First-principles data

1. titanium nickel silicide (TiNi14Si) (P4/mmm, #123): r2SCAN average formation energy E_f for a vacancy set 1.07 eV
2. GaGeSb (P-3m1, #164): r2SCAN+rVV10 average formation energy E_f for a vacancy set 2.12 eV